Relaxed structures from a DFT study of an ordered monolayer of the sulfonic acid C10H5F17O3S (R-SO3H → RSO3* + H*, R = 1H,1H,2H,2H-perfluorodecyl, H* on a surface anion) on bare monoclinic ZrO2(001)

They can include metastable forms, forms that only their symmetry keeps from distorting, and reference structures, such as a clean host or a free molecule. Many lattices were held, and may come from another functional. Learned potentials proposed many of the starting structures, and made any amorphous part.

A slab (10 C, 17 F, 5 H, 19 O, 1 S and 8 Zr atoms), relaxed in rev-vdW-DF2 with the first 6 atoms held:
60
Lattice="5.1277 0 0 0 5.2321 0 0 0 42" pbc="T T F"
O 4.068 3.734 1
O 1.314 1.067 1.239
Zr 2.827 5.001 1.897
Zr 0.121 2.426 2.085
O 1.55 3.726 2.686
O 3.697 1.302 2.989
O 3.972 3.986 3.601
O 0.924 1.586 4.003
Zr 2.515 2.824 4.503
Zr 4.816 0.212 4.838
O 1.265 4.187 5.338
O 3.254 1.305 5.775
O 3.655 3.878 6.216
O 0.487 0.967 6.728
Zr 2.116 4.974 7.175
Zr 4.394 2.39 7.513
O 0.906 3.558 7.989
O 2.831 1.305 8.439
O 3.254 3.966 8.903
O 0.021 1.63 9.41
Zr 1.719 2.692 9.854
Zr 3.93 0.218 10.213
O 0.6 4.318 10.684
O 2.288 1.056 10.939
H 1.234 5.026 11.034
O 3.142 3.567 11.534
O 4.642 1.648 12.066
S 3.91 2.809 12.642
H 1.994 1.52 13.141
O 4.74 3.721 13.391
C 2.651 2.168 13.739
H 2.088 3.047 14.091
H 3.912 0.549 14.496
C 3.36 1.426 14.875
F 1.495 0.014 15.361
H 4.076 2.095 15.377
C 2.359 0.95 15.909
F 1.577 2 16.343
F 3.658 4.372 16.696
C 3.07 0.298 17.141
F 4.058 1.159 17.538
F 1.194 4.338 17.995
C 2.177 5.202 18.388
F 1.605 1.129 18.822
F 3.513 3.386 19.171
C 2.963 4.562 19.593
F 3.964 0.187 19.95
F 1.104 3.392 20.534
C 2.09 4.273 20.871
F 1.522 0.21 21.285
F 3.475 2.499 21.675
C 2.902 3.671 22.077
F 3.887 4.552 22.424
F 1.078 2.472 23.062
C 2.052 3.38 23.361
F 1.468 4.535 23.791
F 3.479 1.645 24.244
C 2.865 2.802 24.571
F 3.791 3.685 25.002
F 1.997 2.559 25.58

A slab (10 C, 17 F, 5 H, 19 O, 1 S and 8 Zr atoms), relaxed in rev-vdW-DF2 with the first 6 atoms held:
60
Lattice="5.1277 0 0 0 5.2321 0 0 0 42" pbc="T T F"
O 4.068 3.734 1
O 1.314 1.067 1.239
Zr 2.827 5.001 1.897
Zr 0.121 2.426 2.085
O 1.55 3.726 2.686
O 3.697 1.302 2.989
O 3.973 3.986 3.599
O 0.922 1.587 4.004
Zr 2.516 2.822 4.502
Zr 4.816 0.21 4.838
O 1.267 4.188 5.336
O 3.252 1.303 5.773
O 3.656 3.875 6.212
O 0.485 0.965 6.731
Zr 2.118 4.975 7.173
Zr 4.393 2.391 7.514
O 0.907 3.557 7.986
O 2.829 1.309 8.434
O 3.256 3.972 8.895
O 0.014 1.637 9.422
Zr 1.723 2.693 9.848
Zr 3.932 0.215 10.217
O 0.602 4.313 10.688
O 2.283 1.051 10.93
H 1.238 5.026 11.027
O 3.155 3.561 11.511
O 4.615 1.63 12.098
S 3.889 2.806 12.647
H 1.949 1.564 13.073
O 4.71 3.715 13.406
C 2.576 2.218 13.695
H 2 3.113 13.977
H 3.808 0.652 14.604
F 1.306 0.017 14.915
C 3.156 1.488 14.911
H 3.741 2.172 15.541
C 2.004 0.918 15.708
F 1.105 1.911 16.047
F 3.264 4.384 16.657
C 2.338 0.108 17.006
F 1.195 4.709 17.404
F 4.068 1.516 17.82
C 2.895 0.931 18.217
F 1.997 1.912 18.521
F 4.068 4.339 19.217
C 3.166 0.087 19.517
F 1.993 4.74 19.907
F 4.899 1.509 20.348
C 3.723 0.929 20.726
F 2.819 1.91 21.021
F 4.901 4.349 21.745
C 3.985 0.089 22.03
F 2.817 4.729 22.417
F 0.591 1.493 22.898
C 4.527 0.925 23.241
F 3.635 1.912 23.548
F 0.511 4.325 24.349
C 4.765 0.103 24.553
F 3.606 4.827 25.025
F 0.154 0.94 25.482

A slab (10 C, 17 F, 5 H, 19 O, 1 S and 8 Zr atoms), relaxed in rev-vdW-DF2 with the first 6 atoms held:
60
Lattice="5.1277 0 0 0 5.2321 0 0 0 42" pbc="T T F"
O 4.068 3.734 1
O 1.314 1.067 1.239
Zr 2.827 5.001 1.897
Zr 0.121 2.426 2.085
O 1.55 3.726 2.686
O 3.697 1.302 2.989
O 3.973 3.986 3.6
O 0.923 1.586 4.003
Zr 2.515 2.824 4.502
Zr 4.816 0.212 4.838
O 1.266 4.188 5.338
O 3.252 1.306 5.774
O 3.655 3.878 6.215
O 0.485 0.967 6.731
Zr 2.117 4.976 7.174
Zr 4.394 2.392 7.515
O 0.906 3.559 7.99
O 2.829 1.308 8.436
O 3.255 3.97 8.9
O 0.016 1.635 9.42
Zr 1.722 2.694 9.852
Zr 3.932 0.216 10.217
O 0.6 4.314 10.692
O 2.284 1.05 10.933
H 1.237 5.027 11.03
O 3.147 3.559 11.518
O 4.625 1.638 12.092
S 3.89 2.806 12.647
H 1.987 1.511 13.087
O 4.705 3.718 13.408
C 2.592 2.192 13.701
H 1.988 3.069 13.976
H 3.917 0.706 14.607
C 3.207 1.492 14.917
F 1.48 5.113 14.892
H 3.741 2.205 15.561
C 2.1 0.822 15.701
F 1.118 1.728 16.053
F 3.653 4.546 16.668
C 2.524 0.031 16.987
F 1.528 4.379 17.291
F 3.734 1.847 17.951
C 2.798 0.895 18.265
F 1.634 1.514 18.608
F 4.495 4.714 19.169
C 3.319 0.083 19.507
F 2.397 4.352 19.809
F 4.618 1.785 20.558
C 3.563 0.951 20.797
F 2.455 1.702 21.051
F 4.845 4.42 21.789
C 3.871 0.099 22.082
F 2.733 4.666 22.441
F 0.456 1.455 23.056
C 4.348 0.942 23.314
F 3.474 1.971 23.524
F 0.132 4.296 24.505
C 4.452 0.137 24.653
F 3.237 4.955 25.072
F 4.979 0.95 25.596

A slab (10 C, 17 F, 5 H, 19 O, 1 S and 8 Zr atoms), relaxed in rev-vdW-DF2 with the first 6 atoms held:
60
Lattice="5.1277 0 0 0 5.2321 0 0 0 42" pbc="T T F"
O 4.068 3.734 1
O 1.314 1.067 1.239
Zr 2.827 5.001 1.897
Zr 0.121 2.426 2.085
O 1.55 3.726 2.686
O 3.697 1.302 2.989
O 3.975 3.988 3.596
O 0.911 1.606 4.017
Zr 2.513 2.834 4.5
Zr 4.81 0.213 4.839
O 1.29 4.228 5.298
O 3.24 1.318 5.791
O 3.665 3.886 6.214
O 0.46 0.923 6.746
Zr 2.113 4.979 7.171
Zr 4.361 2.371 7.509
O 0.968 3.479 7.891
O 2.866 1.212 8.494
O 3.326 3.872 8.924
O 0.068 1.68 9.376
Zr 1.633 2.822 9.87
Zr 4.13 0.132 10.094
O 0.826 4.547 10.374
O 2.832 1.486 11.1
O 3.756 4.157 11.904
O 0.468 2.45 12.008
H 2.796 1.567 12.08
S 4.614 3.257 12.773
H 1.191 4.816 13.138
O 3.76 2.429 13.613
C 0.415 4.392 13.797
H 4.833 5.181 14.09
H 1.729 2.901 14.706
C 0.975 3.645 15.005
F 2.778 5.156 15.436
H 0.158 3.129 15.532
C 1.628 4.605 15.98
F 0.788 0.43 16.262
F 2.928 2.916 16.997
C 2.005 3.882 17.315
F 0.871 3.265 17.772
F 3.741 0.107 18.027
C 2.581 4.771 18.469
F 1.68 0.526 18.743
F 3.772 2.992 19.529
C 2.873 3.984 19.802
F 1.707 3.419 20.231
F 4.616 0.201 20.555
C 3.444 4.87 20.969
F 2.545 0.63 21.238
F 4.63 3.093 22.041
C 3.718 4.077 22.301
F 2.554 3.501 22.721
F 0.33 0.283 23.097
C 4.273 4.953 23.475
F 3.38 0.715 23.76
F 0.275 3.161 24.634
C 4.532 4.178 24.812
F 3.38 3.687 25.318
F 5.06 5.049 25.703

A slab (20 C, 34 F, 10 H, 54 O, 2 S and 24 Zr atoms), relaxed in rev-vdW-DF2 with the first 18 atoms held:
144
Lattice="-10.2553 5.2321 0 -5.1277 -5.2321 0 0 0 42" pbc="T T F"
O -11.315 -1.499 1
O -6.187 -1.498 1
O -11.315 3.734 1
O -14.069 1.067 1.239
O -8.942 1.067 1.239
O -3.814 1.067 1.239
Zr -12.556 -0.231 1.897
Zr -7.429 -0.231 1.897
Zr -2.301 -0.231 1.897
Zr -5.007 -2.806 2.085
Zr -10.134 2.426 2.085
Zr -5.007 2.426 2.085
O -8.705 -1.506 2.686
O -3.577 -1.506 2.686
O -8.705 3.726 2.686
O -6.558 -3.93 2.989
O -11.686 1.302 2.989
O -6.558 1.302 2.989
O -11.419 -1.244 3.612
O -6.288 -1.244 3.579
O -11.411 3.972 3.61
O -4.181 -3.676 3.987
O -9.319 1.554 3.991
O -4.187 1.573 3.953
Zr -7.746 -2.405 4.484
Zr -2.613 -2.414 4.521
Zr -7.737 2.801 4.512
Zr -5.414 -5.036 4.828
Zr -5.442 0.235 4.815
Zr -10.575 0.215 4.856
O -3.882 -1.049 5.329
O -9.036 -1.087 5.392
O -9.032 4.094 5.409
O -6.962 -3.93 5.716
O -12.138 1.283 5.793
O -7.008 1.292 5.778
O -6.612 -1.346 6.145
O -11.737 -1.365 6.223
O -1.504 -1.38 6.25
O -4.577 1.095 6.611
O -4.599 -4.247 6.688
O -9.743 1.042 6.733
Zr -3.002 -0.171 7.123
Zr -13.295 -0.321 7.193
Zr -8.142 -0.262 7.17
Zr -5.806 -2.785 7.437
Zr -11.038 2.351 7.586
Zr -5.838 2.416 7.579
O -4.256 -1.495 7.989
O -9.394 -1.541 8.188
O -9.604 3.766 8.206
O -7.354 -3.874 8.32
O -12.632 1.268 8.433
O -7.428 1.269 8.45
O -6.904 -1.328 8.731
O -12.145 -1.369 8.857
O -1.858 -1.265 8.988
O -4.888 1.468 9.256
O -4.978 -3.545 9.364
O -10.256 1.467 9.486
Zr -8.352 -2.654 9.748
Zr -3.551 -2.165 9.916
Zr -8.526 2.586 9.946
Zr -0.473 -0.08 9.997
Zr -6.229 0.138 10.118
Zr -11.904 0.358 10.208
O -13.95 -0.641 10.537
O -7.217 -4.12 10.867
O -4.664 -0.884 10.881
O -7.232 1.604 11.04
O -7.727 -1.111 11.058
O -12.782 1.84 11.125
O -9.632 -2.832 11.707
O -11.075 -0.859 11.759
H -2.296 0.951 11.807
H -8.036 -0.94 11.977
O -0.855 -0.821 11.991
O -9.689 2.411 11.988
S -10.231 -1.793 12.585
S -10.206 3.518 12.836
H -6.916 2.071 12.978
H -12.135 2.292 13.343
O -9.255 -1.058 13.371
F -6.457 -0.339 13.636
O -9.213 4.248 13.583
C -6.216 2.576 13.665
C -11.379 2.797 13.965
H -4.511 1.243 14.051
H -6.759 3.343 14.235
H -10.211 1.012 14.395
H -1.58 -1.575 14.482
C -5.43 1.593 14.549
C -6.285 0.367 14.811
C -10.68 1.848 14.937
F -6.658 -2.628 15.073
F -12.782 0.773 15.239
F -7.537 0.752 15.248
F -4.459 -1.038 15.392
H -5.143 2.057 15.503
H -9.897 2.37 15.512
C -5.675 -0.609 15.867
C -11.699 1.298 15.917
F -10.486 -0.726 15.999
C -6.535 -1.878 16.211
F -7.779 -1.476 16.607
F -12.179 2.306 16.73
C -11.13 0.165 16.824
F -2.302 0.653 16.771
F -7.829 3.875 16.79
F -4.806 -3.386 16.885
F -5.459 0.117 17.006
C -5.943 -2.791 17.348
C -12.175 -0.642 17.661
F -10.207 0.706 17.677
C -6.919 -3.911 17.851
F -7.564 1.628 18.038
F -10.698 4.589 18.038
F -10.419 -2.217 18.123
F -12.965 0.227 18.349
F -5.639 -2.008 18.423
F -7.947 -3.32 18.525
C -11.523 -1.645 18.691
C -1.109 0.268 18.807
F -3.182 -0.902 18.936
C -7.367 2.432 19.122
F -7.949 -0.456 19.525
F -8.558 2.992 19.487
F -5.339 -4.336 19.62
F -11.487 2.516 19.608
C -2.139 -0.486 19.714
F -11.132 -0.94 19.789
F -5.603 1.075 19.983
C -6.848 1.54 20.305
C -11.838 3.494 20.466
C -7.766 0.312 20.638
F -2.602 0.374 20.667
F -8.977 0.782 21.057
F -10.765 3.831 21.217
F -2.554 -2.21 21.281
F -6.074 -1.242 21.349
F -6.757 2.31 21.427
C -7.216 -0.643 21.75
F -8.146 -1.599 21.98
F -6.984 0.022 22.902

A slab (20 C, 34 F, 10 H, 54 O, 2 S and 24 Zr atoms), relaxed in rev-vdW-DF2 with the first 18 atoms held:
144
Lattice="-10.2553 5.2321 0 -5.1277 -5.2321 0 0 0 42" pbc="T T F"
O -11.315 -1.499 1
O -6.187 -1.498 1
O -11.315 3.734 1
O -14.069 1.067 1.239
O -8.942 1.067 1.239
O -3.814 1.067 1.239
Zr -12.556 -0.231 1.897
Zr -7.429 -0.231 1.897
Zr -2.301 -0.231 1.897
Zr -5.007 -2.806 2.085
Zr -10.134 2.426 2.085
Zr -5.007 2.426 2.085
O -8.705 -1.506 2.686
O -3.577 -1.506 2.686
O -8.705 3.726 2.686
O -6.558 -3.93 2.989
O -11.686 1.302 2.989
O -6.558 1.302 2.989
O -11.42 -1.244 3.613
O -6.289 -1.244 3.58
O -11.411 3.972 3.61
O -4.18 -3.677 3.986
O -9.318 1.553 3.99
O -4.188 1.573 3.954
Zr -7.747 -2.406 4.485
Zr -2.614 -2.414 4.52
Zr -7.738 2.799 4.512
Zr -5.414 -5.036 4.827
Zr -5.443 0.234 4.816
Zr -10.575 0.215 4.856
O -3.883 -1.05 5.331
O -9.038 -1.089 5.395
O -9.036 4.09 5.411
O -6.962 -3.931 5.715
O -12.138 1.282 5.791
O -7.008 1.29 5.777
O -6.613 -1.347 6.146
O -11.738 -1.366 6.226
O -1.504 -1.381 6.249
O -4.578 1.095 6.614
O -4.598 -4.245 6.685
O -9.74 1.044 6.732
Zr -3.002 -0.174 7.124
Zr -13.298 -0.323 7.192
Zr -8.142 -0.262 7.172
Zr -5.807 -2.787 7.437
Zr -11.039 2.35 7.582
Zr -5.834 2.418 7.583
O -4.26 -1.496 7.99
O -9.394 -1.537 8.194
O -9.611 3.773 8.213
O -7.358 -3.872 8.317
O -12.63 1.265 8.429
O -7.424 1.268 8.451
O -6.903 -1.329 8.735
O -12.152 -1.37 8.859
O -1.864 -1.267 8.979
O -4.886 1.473 9.262
O -4.979 -3.552 9.363
O -10.254 1.463 9.481
Zr -8.345 -2.654 9.753
Zr -3.551 -2.171 9.914
Zr -0.471 -0.092 9.991
Zr -8.524 2.581 9.952
Zr -6.223 0.137 10.12
Zr -11.898 0.352 10.201
O -13.957 -0.651 10.549
O -7.209 -4.124 10.865
O -4.657 -0.886 10.88
O -7.225 1.604 11.044
O -7.714 -1.113 11.065
O -12.788 1.824 11.119
O -9.618 -2.831 11.719
O -11.072 -0.865 11.752
H -2.314 0.921 11.795
H -8.023 -0.94 11.984
O -0.908 -0.891 11.961
O -9.689 2.38 11.976
S -10.222 -1.787 12.588
S -10.256 3.467 12.82
H -6.896 2.067 13
H -12.125 2.131 13.294
O -9.251 -1.037 13.366
O -9.3 4.218 13.592
F -6.371 -0.328 13.677
C -6.203 2.59 13.679
C -11.414 2.684 13.928
H -4.472 1.304 14.118
H -6.753 3.364 14.233
H -10.084 1.018 14.379
H -11.935 3.512 14.435
C -5.411 1.636 14.591
C -6.236 0.389 14.851
C -10.661 1.791 14.913
F -12.541 0.347 15.096
F -7.097 -2.35 15.303
F -7.507 0.737 15.271
F -4.464 -1.095 15.431
H -5.155 2.12 15.543
H -9.962 2.382 15.527
C -11.648 1.101 15.832
C -5.63 -0.565 15.928
F -10.08 -0.648 16.18
C -6.561 -1.733 16.399
F -5.168 -3.683 16.466
F -12.391 2.028 16.536
F -7.295 3.533 16.788
C -10.954 0.16 16.865
F -5.328 0.193 17.025
F -7.571 -1.185 17.137
C -5.85 -2.828 17.282
F -2.779 1.207 17.316
C -11.901 -0.79 17.675
F -10.233 0.949 17.717
F -1.016 -0.684 17.839
C -6.874 -3.658 18.137
F -4.968 -2.219 18.125
F -12.92 -0.066 18.216
F -10.333 -2.485 18.253
C -11.21 -1.603 18.827
C -1.159 0.28 18.798
F -8.097 2.317 18.953
F -7.356 -2.864 19.136
F -5.06 -4.667 19.32
F -12.446 2.619 19.381
F -10.513 -0.76 19.639
F -3.377 -0.204 19.585
F -6.255 0.603 19.652
C -7.099 2.831 19.728
C -2.063 -0.281 19.954
C -1.774 -1.767 20.344
C -6.434 1.646 20.515
F -10.705 3.28 20.554
F -7.647 3.705 20.624
F -5.214 2.047 20.98
F -1.872 0.482 21.067
F -7.267 -1.232 21.376
F -8.605 1.104 21.374
F -2.442 -2.052 21.484
C -7.286 1.147 21.732
C -6.896 -0.276 22.252
F -5.56 -0.356 22.453
F -7.131 2.025 22.763
F -7.53 -0.5 23.424

A slab (20 C, 34 F, 10 H, 54 O, 2 S and 24 Zr atoms), relaxed in rev-vdW-DF2 with the first 18 atoms held:
144
Lattice="-10.2553 5.2321 0 -5.1277 -5.2321 0 0 0 42" pbc="T T F"
O -11.315 -1.499 1
O -6.187 -1.498 1
O -11.315 3.734 1
O -14.069 1.067 1.239
O -8.942 1.067 1.239
O -3.814 1.067 1.239
Zr -12.556 -0.231 1.897
Zr -7.429 -0.231 1.897
Zr -2.301 -0.231 1.897
Zr -5.007 -2.806 2.085
Zr -10.134 2.426 2.085
Zr -5.007 2.426 2.085
O -8.705 -1.506 2.686
O -3.577 -1.506 2.686
O -8.705 3.726 2.686
O -6.558 -3.93 2.989
O -11.686 1.302 2.989
O -6.558 1.302 2.989
O -11.412 -1.247 3.585
O -6.292 -1.247 3.618
O -11.41 3.984 3.602
O -4.199 -3.663 4.004
O -9.313 1.566 3.963
O -4.203 1.589 3.999
Zr -7.753 -2.399 4.522
Zr -2.609 -2.419 4.501
Zr -7.735 2.814 4.493
Zr -5.449 -5.019 4.848
Zr -10.56 0.218 4.822
Zr -5.432 0.218 4.833
O -3.87 -1.056 5.326
O -9.002 -1.047 5.369
O -9.019 4.148 5.367
O -7.014 -3.932 5.776
O -12.133 1.287 5.77
O -6.989 1.293 5.753
O -11.718 -1.368 6.168
O -1.484 -1.365 6.21
O -6.627 -1.369 6.267
O -9.709 1.08 6.633
O -4.66 -4.248 6.745
O -4.628 0.981 6.72
Zr -13.263 -0.266 7.142
Zr -3.042 -0.297 7.159
Zr -8.114 -0.167 7.177
Zr -5.925 -2.873 7.547
Zr -10.973 2.4 7.535
Zr -5.798 2.444 7.532
O -4.303 -1.686 7.961
O -9.349 -1.509 8.069
O -9.442 3.717 8.134
O -7.496 -3.953 8.423
O -12.557 1.276 8.414
O -7.403 1.392 8.392
O -12.074 -1.29 8.745
O -1.902 -1.306 8.897
O -6.931 -1.195 9.045
O -10.087 1.498 9.257
O -4.992 1.685 9.441
O -5.155 -3.718 9.586
Zr -8.462 2.671 9.733
Zr -3.418 -2.591 9.791
Zr -8.668 -2.129 10.035
Zr -11.456 0.2 10.135
Zr -1.592 0.372 10.171
Zr -5.81 0.072 10.301
O -4.104 -0.912 10.638
O -9.954 -0.909 10.885
O -13.077 -0.956 11.004
O -7.314 1.453 11.016
O -7.865 -3.646 11.116
O -12.526 1.658 11.06
O -7.145 -1.208 11.714
O -9.8 2.418 11.662
O -0.912 -0.798 11.823
H -13.394 -0.788 11.922
H -7.559 1.538 11.961
S -10.338 3.437 12.596
O -5.548 0.253 12.651
S -6.731 -0.568 13.027
H -11.016 0.531 13.228
H -12.422 2.545 13.151
O -9.319 4.11 13.376
H -5.42 -2.458 13.484
H -7.803 -3.283 13.742
O -7.797 0.136 13.7
C -11.47 2.612 13.693
C -6.155 -1.885 14.072
C -10.957 1.222 14.083
F -11.943 -1.56 14.43
H -9.911 1.236 14.422
C -7.323 -2.737 14.572
H -11.553 3.287 14.558
H -5.636 -1.376 14.9
F -13.158 0.905 14.899
F -5.939 -4.624 14.954
H -8.075 -2.1 15.062
C -11.829 0.698 15.208
F -3.44 -0.07 15.339
C -11.63 -0.815 15.535
C -6.799 -3.742 15.579
F -10.297 -1.008 15.809
F -8.469 1.888 16.149
C -2.787 0.679 16.295
F -11.567 1.398 16.372
F -6.277 1.765 16.448
F -6.08 -3.104 16.572
F -8.614 4.372 16.674
C -12.465 -1.327 16.761
F -3.674 1.572 16.823
F -3.493 -2.24 16.907
C -7.425 2.34 16.906
F -1.2 -0.953 17.03
C -2.304 -0.266 17.451
F -7.493 -0.386 17.693
C -3.387 -1.312 17.898
F -11.887 -0.82 17.891
F -4.59 -0.676 18.031
F -9.493 0.393 18.262
C -7.655 1.9 18.394
F -1.96 0.509 18.517
C -8.166 0.429 18.565
F -14.203 1.09 18.602
F -8.584 2.732 18.952
F -6.473 2.025 19.065
F -12.012 2.775 19.223
C -3.051 -2.018 19.263
F -8.667 -2.32 19.355
C -3.966 -3.24 19.623
F -5.244 -2.781 19.782
C -7.968 -0.123 20.018
F -6.654 -0.431 20.198
C -8.807 -1.403 20.341
F -3.181 -1.085 20.251
F -10.113 -1.099 20.482
F -10.199 4.66 20.524
F -12.68 0.484 20.641
F -8.326 0.842 20.917
C -13.787 1.228 20.925
F -8.361 -1.94 21.498
C -14.879 0.26 21.491
F -3.223 -3.121 21.918
F -5.668 -4.283 21.997
F -14.33 -0.479 22.481

A slab (20 C, 34 F, 10 H, 54 O, 2 S and 24 Zr atoms), relaxed in rev-vdW-DF2 with the first 18 atoms held:
144
Lattice="-10.2553 5.2321 0 -5.1277 -5.2321 0 0 0 42" pbc="T T F"
O -11.315 -1.499 1
O -6.187 -1.498 1
O -11.315 3.734 1
O -14.069 1.067 1.239
O -8.942 1.067 1.239
O -3.814 1.067 1.239
Zr -12.556 -0.231 1.897
Zr -7.429 -0.231 1.897
Zr -2.301 -0.231 1.897
Zr -5.007 -2.806 2.085
Zr -10.134 2.426 2.085
Zr -5.007 2.426 2.085
O -8.705 -1.506 2.686
O -3.577 -1.506 2.686
O -8.705 3.726 2.686
O -6.558 -3.93 2.989
O -11.686 1.302 2.989
O -6.558 1.302 2.989
O -11.415 -1.243 3.613
O -6.285 -1.244 3.602
O -11.42 3.974 3.611
O -4.185 -3.664 3.969
O -9.322 1.576 3.991
O -4.204 1.59 3.997
Zr -7.756 -2.392 4.504
Zr -2.624 -2.408 4.516
Zr -7.745 2.823 4.51
Zr -5.44 -5.011 4.815
Zr -10.566 0.224 4.844
Zr -5.444 0.223 4.836
O -3.871 -1.04 5.344
O -9.002 -1.039 5.355
O -9.022 4.151 5.36
O -6.99 -3.912 5.752
O -12.119 1.316 5.782
O -6.995 1.32 5.779
O -11.744 -1.342 6.241
O -6.61 -1.329 6.212
O -1.491 -1.341 6.267
O -4.594 -4.2 6.621
O -9.74 1.017 6.723
O -4.627 0.997 6.715
Zr -13.301 -0.256 7.169
Zr -8.137 -0.24 7.201
Zr -3.031 -0.245 7.197
Zr -5.851 -2.835 7.45
Zr -10.995 2.385 7.547
Zr -5.851 2.399 7.535
O -9.336 -1.657 8.014
O -4.246 -1.647 7.984
O -9.454 3.673 8.082
O -7.378 -3.908 8.405
O -12.537 1.263 8.448
O -7.362 1.274 8.461
O -12.192 -1.283 8.906
O -6.962 -1.278 8.933
O -1.918 -1.309 9.019
O -4.92 -3.778 9.205
O -10.168 1.563 9.397
O -5.032 1.631 9.419
Zr -8.457 -2.558 9.868
Zr -3.468 -2.534 9.874
Zr -8.632 2.817 9.956
Zr -11.449 0.206 10.145
Zr -0.978 0.175 10.153
Zr -6.334 0.288 10.222
O -9.609 -0.884 10.651
O -4.429 -0.824 10.668
H -3.766 -0.083 10.905
O -2.629 1.032 10.942
O -9.877 4.103 10.859
H -8.984 -0.166 10.993
O -7.955 1.148 10.986
O -12.591 1.54 11.056
O -7.033 -1.59 11.552
O -12.183 -1.537 11.559
O -5.285 -3.338 11.768
O -5.551 1.765 12.046
S -6.109 -2.345 12.532
S -6.248 2.94 12.64
H -8.19 -3.343 13.146
H -1.64 -0.094 13.122
H -8.143 1.661 13.159
O -5.347 -1.426 13.332
O -10.517 -1.395 13.368
C -7.209 -3.262 13.629
C -7.488 2.306 13.763
C -1.502 0.597 13.969
H -8.045 3.183 14.127
H -5.555 -4.59 14.2
F -2.653 -2.169 14.327
H -7.28 -2.611 14.511
H -6.011 0.87 14.482
F -8.311 -0.28 14.684
C -6.795 1.529 14.889
F -3.572 0.23 15.089
C -2.214 0.009 15.175
F -10.893 3.465 15.167
C -1.98 -1.525 15.33
C -7.808 0.639 15.585
H -6.335 2.21 15.621
F -11.979 0.962 15.943
F -8.881 1.376 16.043
F -3.904 -3.908 16.188
F -6.089 -0.806 16.337
F -1.775 0.619 16.335
F -8.414 -2.161 16.527
C -2.419 -2.111 16.714
C -12.921 1.574 16.718
C -7.2 -0.144 16.792
F -3.569 -1.5 17.117
F -8.149 4.065 17.171
C -8.131 -1.207 17.47
F -11.69 3.394 17.62
F -6.803 0.779 17.721
F -9.299 -0.616 17.855
C -12.851 0.967 18.165
F -6.413 -2.625 18.322
C -13.537 -0.432 18.298
F -14.88 -0.241 18.398
F -11.54 0.842 18.512
F -4.245 1.753 18.517
C -7.517 -1.933 18.723
F -9.144 2.05 18.89
F -13.464 1.823 19.036
F -11.822 -1.782 19.244
C -8.552 -2.894 19.442
F -1.961 0.438 19.515
C -7.911 3.986 19.54
F -7.132 -1 19.64
F -4.276 -0.636 19.89
C -8.849 2.813 19.964
F -9.304 -2.115 20.269
C -2.795 1.184 20.292
F -9.994 3.275 20.508
F -12.912 -0.408 20.612
C -3.86 0.192 20.891
F -8.212 2.05 20.881
F -7.196 -3.482 21.305
F -4.939 0.872 21.375
F -2.17 -1.319 21.683
C -3.32 -0.71 22.048
F -4.245 -1.657 22.325
F -3.1 0.016 23.165

A slab (10 C, 17 F, 5 H, 35 O, 1 S and 16 Zr atoms), relaxed in rev-vdW-DF2 with the first 12 atoms held:
84
Lattice="5.1277 0 0 0 10.4642 0 0 0 42" pbc="T T F"
O 4.068 3.734 1
O 4.068 8.966 1
O 1.314 1.067 1.239
O 1.314 6.299 1.239
Zr 2.827 5.001 1.897
Zr 2.827 10.233 1.897
Zr 0.121 2.426 2.085
Zr 0.121 7.658 2.085
O 1.55 3.726 2.686
O 1.55 8.959 2.686
O 3.697 1.302 2.989
O 3.697 6.534 2.989
O 3.967 3.974 3.6
O 3.954 9.215 3.614
O 0.962 6.786 3.931
O 0.946 1.545 3.984
Zr 2.503 2.824 4.51
Zr 2.492 8.06 4.522
Zr 4.833 5.462 4.791
Zr 4.813 0.21 4.853
O 1.235 4.165 5.354
O 1.17 9.318 5.466
O 3.313 6.549 5.725
O 3.246 1.3 5.792
O 3.617 3.87 6.228
O 3.615 9.143 6.211
O 0.634 6.362 6.563
O 0.516 1.053 6.673
Zr 2.106 5.021 7.146
Zr 2.097 10.247 7.236
Zr 4.324 2.346 7.535
Zr 4.499 7.686 7.464
O 0.729 3.726 8.038
O 3.059 6.485 8.327
O 0.72 9.151 8.329
O 2.821 1.282 8.483
O 3.286 9.023 8.774
O 3.164 3.929 8.881
O 0.407 6.662 9.18
O 0.184 1.446 9.346
Zr 1.555 2.845 9.767
Zr 4.202 5.403 9.957
Zr 1.901 7.909 9.981
Zr 4.507 10.121 10.086
O 0.426 4.126 10.763
O 2.932 6.499 10.995
O 0.33 8.718 10.977
O 2.698 9.686 11.054
O 2.836 2.536 11.465
O 4.635 0.962 11.954
H 2.447 9.863 11.984
S 3.572 1.802 12.565
H 0.052 3.457 12.713
H 2.847 4.526 13.161
F 5.048 5.883 13.267
O 2.658 1.095 13.431
C 4.455 3.068 13.448
C 3.532 4.18 13.953
F 2.559 6.866 14.14
H 4.983 2.541 14.256
F 4.823 8.378 14.27
C 4.383 5.372 14.364
H 2.928 3.849 14.812
C 3.548 6.516 15.018
F 0.227 4.972 15.263
C 4.342 7.81 15.412
F 2.459 9.272 15.388
F 4.879 0.257 15.508
F 2.969 5.987 16.143
F 0.263 7.443 16.211
C 3.495 8.885 16.187
F 2.48 1.239 16.477
C 4.308 10.163 16.616
F 4.855 2.635 16.721
C 3.448 0.802 17.338
F 2.998 8.316 17.325
F 0.168 9.774 17.475
F 2.437 3.629 17.705
C 4.261 2.054 17.81
F 2.854 0.256 18.438
C 3.419 3.172 18.514
F 0.102 1.67 18.688
F 4.249 4.198 18.807
F 2.869 2.718 19.659
